Task: estimate the VASP (PBEsol, Makov-Payne) result for fourfold vacancy beside Sr in HfO2 at Δμ(O) = −2 eV (remark: Fermi level 2 eV below the conduction edge).
Answer: formation energy 3.45 eV